With DD-r2SCANH with spin-orbit coupling, we obtain for Ca4 O9 Sb2 [No. 165] a computed Eg of 6.39 eV. With r2SCAN+rVV10, we obtain for PtTeCl2 [P-1] a magnetic moment of 0.00 Bohr magnetons per atom. With r2SCAN, with independent particles, we obtain for Cu3 La2 Pt1 [No. 44] a k_film(193 nm) of 1.86 and a film refractive index at 193 nm of 1.17. With r2SCAN, from the optical spectrum, we obtain for Hf2NbMn3 [P21/m] (wavelength: 633, thickness: 10) an ωp,intra of 2.84 eV.